DFT results

crystal & symmetry & case & method & remark & result \\
\hline
niobium tin platinum sulfide (NbSn$_{2}$PtS$_{8}$) & P2/m & 2D slab, 1 ML & r²SCAN+D3(BJ) & - & cleavage energy 0.3 J/m^2 \\
ScAlCl6 & R3 & - & r²SCAN+D3(BJ) & - & highest Γ-point phonon frequency of the simulation cell 400.8 cm-1; mixing enthalpy with respect to R-3 ScCl$_{3}$ and R-3 AlCl$_{3}$ 11.11 meV/atom \\
indium aluminum antimonide (In$_{3}$AlSb$_{4}$) & P3m1 & neutral point defect In$_\text{Al}$, 32 atoms per supercell, pure elements as reference & HSE06 & doubtful: it includes the strain energy of another functional's geometry & formation enthalpy 0.0 eV \\
strontium silver vanadium telluride (SrAgVTe$_{3}$) & P2$_{1}$/m & (010) slab, 8.4 Å thick & r2SCAN & - & valence band maximum below the vacuum level 4.4 eV \\
Sr$_{2}$Cu$_{4}$GeP$_{3}$ & P-4m2 & neutral point defect Ge$_\text{i}$, 40-atom supercell & HISS & - & DOS near E$_{F}$ (about ±0.4 eV) 0.212 states/eV per atom \\
Co5Pd4Ni & P3m1 & Pt substituting for Co (site 3 of 5), 20% Pt & WC & - & DOS near E$_{F}$ (about ±0.4 eV) 1.104 states/eV per atom; spin polarization ratio near the Fermi energy -61.85 %; total spin magnetic moment of the cell 9.602 μ_B; maximum site-projected spin moment 1.964 μ_B \\
AsOF & Cc & - & optB86b-vdW & - & calculated largest gap near E$_{F}$ 4.184 eV; calculated gap between the highest occupied and lowest unoccupied levels 4.184 eV \\
Pt$_{8}$PdAl$_{2}$ intermetallic & C2/m & - & r2SCAN & - & E$_{form}$ -0.5 eV/atom \\